Task: estimate the RPBE//r2SCAN+rVV10 result for the reaction O-Hf(C5H5)(NMe2)2* + NH2 → O-Hf(C5H5)(NMe2)(NMeCH2)* + NH3 (hydrogen abstraction by a radical; following O-H* + HfCp(NMe2)3 → O-Hf(C5H5)(NMe2)2* + HNMe2; the grafted Hf is bonded to one O of the surface) on α-cristobalite SiO2(101) surface with a single-silanol density of 4.9 nm⁻² (1.63 nm² surface cell) (remark: not checked against measurements; depends on whether the radical takes a hydrogen bond).
Answer: ΔE‡ (from the adsorbed state) -0.02 eV, energy of the transition state above the separated reactants 0.01 eV, reverse barrier from the adsorbed products 0.77 eV and max(Ej − Ei) over all states i and later states j of the reaction path, including the desorbed state 0.02 eV